First-principles data

We ran DD-PBE0 on Cl_i in amorphous Ga₂O₃ (Fermi level at the conduction band minimum, against ½Cl2) (remark: a learned potential made the glass; not checked against measurements) and found that its standard deviation of the site-dependent formation energy for the charge state q = -1 is 0.37 eV.